PBEsol predicts that a S_N center in NTi₂Zn MAX phase (1 in every 8 substituted) has a substitution energy of 2.49 eV. PBEsol gives the (11-20) surface of Sr2RhGa [R3m] (4.3 Å film) a work function of 2.55 eV.